Calculated properties

GaAlAs2 (P3m1), -1% biaxial strain in the (0001) plane
functional: PBEsol
minimum optical phonon frequency ω_min at the Γ point (imaginary modes negative): 59.06 1/cm

ZnSnO₂ (P3m1)
functional: MACE-MPA-0 (machine-learned potential)
remark: doubtful: it relaxed to a cell whose proportions differ from the given one's by over 8%
minimum optical phonon frequency ω_min at the Γ point (imaginary modes negative): 49.35 1/cm

HfNbNi2 (P4/mmm), at 9 GPa
functional: PBEsol
minimum optical phonon frequency ω_min at the Γ point (imaginary modes negative): 113.3 1/cm

TaNbC2 (R-3m), at 1.5 GPa
functional: PBEsol
minimum optical phonon frequency ω_min at the Γ point (imaginary modes negative): 110.5 1/cm

TaK₂SbO₆ (Fm3̄m)
functional: SevenNet-0 (machine-learned potential)
minimum optical phonon frequency ω_min at the Γ point (imaginary modes negative): 130.5 1/cm

As2S3 (R-3m)
functional: LDA
minimum optical phonon frequency ω_min at the Γ point (imaginary modes negative): 82.67 1/cm

NiAs-type NiTe (P63/mmc), -0.5% biaxial strain in the (0001) plane
functional: MACE-MPA-0 (machine-learned potential)
minimum optical phonon frequency ω_min at the Γ point (imaginary modes negative): 85.52 1/cm

ordered Mg₂Sn₀.₅Si₀.₅O₄ (P3m1)
functional: rigid-ion Morse (force field)
minimum optical phonon frequency ω_min at the Γ point (imaginary modes negative): -65.00 1/cm

Zn2AsBr (R3m)
functional: optB88-vdW
minimum optical phonon frequency ω_min at the Γ point (imaginary modes negative): 52.51 1/cm

Na2PdF6 (Fm-3m)
functional: SevenNet-0+D3(BJ) (machine-learned potential)
minimum optical phonon frequency ω_min at the Γ point (imaginary modes negative): -128.2 1/cm

AlAgSSe (R3m), +1.5% isotropic strain within the (0001) plane
functional: PBE
minimum optical phonon frequency ω_min at the Γ point (imaginary modes negative): 48.40 1/cm

Be₂NaGe₂ (P4/nmm)
functional: PET-OMAD-S (machine-learned potential)
minimum optical phonon frequency ω_min at the Γ point (imaginary modes negative): 84.35 1/cm

L10 AuAg (P4/mmm), +0.5% biaxial strain in the (100) plane
functional: PBE
minimum optical phonon frequency ω_min at the Γ point (imaginary modes negative): 86.38 1/cm

ordered Sc₀.₅Al₀.₅N (P4/mmm), P = 6 GPa
functional: PBE
minimum optical phonon frequency ω_min at the Γ point (imaginary modes negative): 183.8 1/cm

ordered Ge₀.₅Si₀.₅O₂ (Pmn2₁)
functional: CHGNet 0.3.0 (machine-learned potential)
minimum optical phonon frequency ω_min at the Γ point (imaginary modes negative): 158.7 1/cm

rhombohedral Bi2Se3 (R-3m), +3% biaxial strain in the (0001) plane
functional: PET-OMat-S+D3(BJ) (machine-learned potential)
minimum optical phonon frequency ω_min at the Γ point (imaginary modes negative): 40.71 1/cm

LaGd3O6 (Pm)
functional: PBE
minimum optical phonon frequency ω_min at the Γ point (imaginary modes negative): 73.47 1/cm

ordered HgS₀.₅Se₀.₅ (P4̄m2), +0.5% isotropic strain within the (001) plane
functional: MACE-MPA-0 (machine-learned potential)
minimum optical phonon frequency ω_min at the Γ point (imaginary modes negative): 17.81 1/cm

Al₃Y₅O₁₂ (P1̄)
functional: MACE-MPA-0 (machine-learned potential)
minimum optical phonon frequency ω_min at the Γ point (imaginary modes negative): 107.1 1/cm

FeMn3PtNi3 (P-4m2)
functional: PET-OMat-S (machine-learned potential)
minimum optical phonon frequency ω_min at the Γ point (imaginary modes negative): 98.83 1/cm

ordered Cd₀.₅Zn₀.₅Se (Pmn2₁)
functional: PBE
minimum optical phonon frequency ω_min at the Γ point (imaginary modes negative): 37.23 1/cm

ordered TlGaS₀.₅Se₁.₅ (P3m1)
functional: PBE+D3(BJ)
minimum optical phonon frequency ω_min at the Γ point (imaginary modes negative): 17.99 1/cm

Ge3Si (P-4m2), +1% uniaxial strain along [001]
functional: rev-vdW-DF2
minimum optical phonon frequency ω_min at the Γ point (imaginary modes negative): 82.93 1/cm

Al₂NP (R3m), under +1.12% shear between [0001] and [11̄00]
functional: MACE-MPA-0+D3(BJ) (machine-learned potential)
minimum optical phonon frequency ω_min at the Γ point (imaginary modes negative): 154.3 1/cm